DFT results

We ran r²SCAN on Ra2LuTaO6 (Fm-3m) and found that its enthalpy of formation is -3.42 eV/atom. We ran r²SCAN on NaLa2TaO6 (R3) and found that its high-frequency dielectric constant ε_∞ (r2SCAN) is 4.23. We ran r²SCAN on CaMoF3 (Pm-3m, #221) (remark: the magnetic order is undecided) and found that its magnetic moment is 0.00 Bohr magnetons per atom. When YCuSn (F-43m) is calculated with GGA-PBE, the density is 6.60 g/cc, the E_coh is 4.25 eV/atom and the electronic DOS g(E_F) is 0.15 per eV per atom. We ran HSEsol on BaMg5Sb4 (P-3m1, #164) and found that its volume is 28.5 Å^3/atom. When FeMoCl4 (P-42c) is calculated with r²SCAN+U+rVV10, the max. atomic moment is 3.52 μ_B and the J_s is 0.00 T. We ran r²SCAN+rVV10 on CsKAu2 (Fm-3m, #225) and found that its density is 7.05 g/cc, its signed distance to the hull of all other phases (positive above) is 57 meV atom⁻¹ and its E_coh is 2.57 eV/atom. When BaNi2Ge2O8 (P-1) is calculated with r²SCAN+U, the enthalpy of formation is -1.76 eV/atom. When Cs2MnO3 (Cmcm, #63) is calculated with r²SCAN+U, the enthalpy of formation is -1.73 eV/atom. When wolframite-type InVO4 (P2/c) is calculated with HSE, the theoretical E_gap is 3.04 eV. We ran r²SCAN on Hf(AsO4)Cl (P21/m) and found that its density is 5.97 g/cc and its E_coh is 5.38 eV/atom. When Na4HgAs2 (Immm) is calculated with r²SCAN+rVV10, the density is 3.51 g/cc, the signed distance to the hull of all other phases (positive above) is 121 meV atom⁻¹ and the E_coh is 2.00 eV/atom. When Tl4OBr2 (C2/m, #12) is calculated with HSE, the theoretical E_gap is 0.76 eV. When BaThO3 (I4/mcm) is calculated with HSE, the theoretical E_gap is 5.08 eV. We ran GGA-PBE on Cs2LiGdI6 (P6_3mc, #186) and found that its max. atomic moment is 6.91 μ_B, its J_s is 0.18 T and its energy of the lowest non-ferromagnetic order relative to the ferromagnetic state is 0.0 meV per magnetic atom. We ran r²SCAN+U on AcMoO3 (Pnma) and found that its max. atomic moment is 1.68 μ_B, its J_s is 0.00 T and its energy of the lowest non-ferromagnetic order relative to the ferromagnetic state is -116 meV per magnetic atom. When Na3AgCu2O6 (P-1, #2) is calculated with r²SCAN+rVV10, the bulk modulus B is 76 GPa. When CsRbI2 (R-3m, #166) is calculated with HSE, the theoretical E_gap is 4.94 eV. We ran r²SCAN+rVV10 on Li3CrO4(OH) (R3m, #160) and found that its theoretical smallest valence-to-conduction band separation at the same k-point is 3.00 eV. We ran r²SCAN+D4 on V2Pt3 (Pmm2, #25) and found that its volume is 14.4 Å^3/atom. We ran r²SCAN on AsP (P2_13, #198) and found that its enthalpy of formation is 0.09 eV/atom. We ran r²SCAN on Rb3FeO3 (P2_1/m, #11) and found that its max. atomic moment is 2.25 μ_B, its J_s is 0.00 T and its energy of the lowest non-ferromagnetic order relative to the ferromagnetic state is -1 meV per magnetic atom. We ran r²SCAN on Rb2K3Cu7P4 (P-3m1) and found that its magnetic moment is 0.00 Bohr magnetons per atom. We ran r²SCAN+rVV10 on K3Ru4P5 (C2/m, #12) and found that its magnetic moment is 0.00 Bohr magnetons per atom. We ran r²SCAN on MgPd4Be3 (P4/mmm, #123) and found that its bulk modulus B is 157 GPa. When bismuth triiodide (Pm-3m, #221) is calculated with GGA-PBE, the magnetic moment is 0.00 Bohr magnetons per atom. When lithium orthoniobate (Pmn2_1, #31) is calculated with HSE, the theoretical E_gap is 7.12 eV. When Mg7Ag (C2/m, #12) is calculated with r²SCAN, the density is 2.73 g/cc, the signed distance to the hull of all other phases (positive above) is 48 meV atom⁻¹, the E_coh is 1.88 eV/atom and the electronic DOS g(E_F) is 0.34 per eV per atom. When NaInSn (F-43m) is calculated with r²SCAN, the density is 5.01 g/cc, the E_coh is 2.49 eV/atom and the electronic DOS g(E_F) is 0.04 per eV per atom. We ran r²SCAN+rVV10 on TlSnSbSe3 (P3m1, #156) and found that its enthalpy of formation is -0.40 eV/atom. When Ba2LuBiO6 (Fm-3m) is calculated with DD-r²SCANH with spin-orbit coupling, the theoretical E_gap is 4.27 eV. We ran GGA-PBE on RbScOF2 (I4/mmm, #139) and found that its theoretical E_gap is 4.00 eV.